{"compound": "FeTaF6", "space_group": "Fm-3m, no. 225", "system": "-2% uniaxial strain parallel to [001]", "method": "r2SCAN+rVV10", "electronic DOS in a window of about ±0.2 eV centered on the Fermi energy [states/eV per atom]": 0.389, "spin polarization around the Fermi energy [%]": -100, "largest single-site spin moment (m_max) [Bohr magnetons]": 3.394, "elastic strain energy [meV/atom]": -15.27, "applied uniaxial stress (σ > 0 for tension) [GPa]": -3.363}
{"compound": "TiN", "method": "DFT (PBEsol)", "electronic DOS in a window of about ±0.2 eV centered on the Fermi energy [states/eV per atom]": 0.402, "mean carrier speed at the Fermi energy [10⁵ m/s]": 7.301, "free-carrier plasma energy averaged over all directions [eV]": 7.913, "direction-averaged ρλ [10⁻¹⁶ Ω m²]": 5.961, "experiment": "plasma energy = 7 eV"}
{"compound": "W2NiAl3", "space_group": "R-3m", "system": "on the lattice of Ta2NiAl3", "method": "r2SCAN+rVV10", "electronic DOS in a window of about ±0.2 eV centered on the Fermi energy [states/eV per atom]": 0.421}
{"compound": "Hf2CoN", "space_group": "Cmcm, no. 63", "method": "DFT (PBEsol)", "electronic DOS in a window of about ±0.2 eV centered on the Fermi energy [states/eV per atom]": 0.702}
{"compound": "ordered Sn0.5Ge0.125Si0.375", "space_group": "R3m, no. 160", "system": "[1-100], [0001] shear strain component = +2.25%", "method": "SCAN+rVV10", "remark": "doubtful", "electronic DOS in a window of about ±0.2 eV centered on the Fermi energy [states/eV per atom]": 0.190}
{"compound": "BaRhSi3", "space_group": "I4mm, no. 107", "method": "HISS+SOC", "electronic DOS in a window of about ±0.2 eV centered on the Fermi energy [states/eV per atom]": 0.326}
{"compound": "Sc2P", "space_group": "P4/nmm, no. 129", "method": "vdW-DF-cx", "electronic DOS in a window of about ±0.2 eV centered on the Fermi energy [states/eV per atom]": 0.738}
{"compound": "W3Fe", "space_group": "Cmmm, no. 65", "method": "PBEsol+SOC", "electronic DOS in a window of about ±0.2 eV centered on the Fermi energy [states/eV per atom]": 0.647, "largest single-site spin moment (m_max) [Bohr magnetons]": 2.121, "maximum absolute site-resolved orbital moment m_orb [Bohr magnetons]": 0.144}
{"compound": "Au3Cu", "space_group": "Cmmm, no. 65", "method": "DFT (PBEsol)", "electronic DOS in a window of about ±0.2 eV centered on the Fermi energy [states/eV per atom]": 0.297, "mean carrier speed at the Fermi energy [10⁵ m/s]": 10.73, "free-carrier plasma energy averaged over all directions [eV]": 8.268, "direction-averaged ρλ [10⁻¹⁶ Ω m²]": 8.782}
{"compound": "MgZr3N", "space_group": "Pmmm, no. 47", "system": "-3.6% biaxial strain parallel to (100)", "method": "DFT (PBEsol)", "electronic DOS in a window of about ±0.2 eV centered on the Fermi energy [states/eV per atom]": 0.528, "elastic strain energy [meV/atom]": 40.18, "mean in-plane stress (negative in compression) [GPa]": -10.27}
{"compound": "HfNbSe2Te2", "space_group": "P-3m1, no. 164", "method": "rVV10", "electronic DOS in a window of about ±0.2 eV centered on the Fermi energy [states/eV per atom]": 0.627, "G_VRH [GPa]": 22.47, "E_VRH [GPa]": 55.56, "single-crystal elastic constant C11 [GPa]": 88.16, "single-crystal elastic constant C12 [GPa]": 18.84, "single-crystal elastic constant C13 [GPa]": 16.23}
{"compound": "SrCuIn3", "space_group": "I4mm, no. 107", "system": "fixed LaCuIn3 cell", "method": "r2SCAN meta-GGA", "electronic DOS in a window of about ±0.2 eV centered on the Fermi energy [states/eV per atom]": 0.338, "free-carrier plasma energy averaged over all directions [eV]": 6.011, "in-plane Drude plasma frequency [eV]": 6.054, "c-axis Drude plasma frequency [eV]": 5.925, "direction-averaged ρλ [10⁻¹⁶ Ω m²]": 13.68, "in-plane ρ_0 × λ (⊥ c) [10⁻¹⁶ Ω m²]": 13.27}